DFT results

r2SCAN run on interstitial O near the interface of HfO2 on Si(001), 0.5 Å into the amorphous HfO2 from interface 1, the upper (001) face of Si against HfO2, bonded to 1 Hf + 2 Si at charge 0, bonded to 1 Hf + 1 Si at charge -2 (remark: one site in one model; shallow levels aren't counted; the defect moves or rebonds away from this site) finished: equilibrium charge state for any Fermi level position in the Si gap = 0.00 e
HSE06 run on Si dangling bond backed by N_2O, with added Cl, in the interface region of Si2N2O on a Si(001) substrate, 3.4 Å into the amorphous Si2N2O from interface 2 (remark: one site in one model; shallow levels aren't counted; a lower structure may be missing) finished: equilibrium charge state for any Fermi level position in the Si gap = 0.00 e
TASK run on C on Si's site near the interface of Si4O5N2 on Si(001), 3.5 Å into the Si from interface 1 (remark: one site in one model; shallow levels aren't counted) finished: equilibrium charge state for any Fermi level position in the Si gap = 0.00 e
HSE06 run on a Si vacancy near the interface of Hf0.5Zr0.5O2/SiO2 on Si(001), 1.7 Å into the Si from interface 1, the upper (001) face of Si against SiO2, at a site bonded to 4 Si (remark: one site in one model; shallow levels aren't counted; includes a wider rearrangement of the stack) finished: equilibrium charge state for any Fermi level position in the Si gap = 0.00 e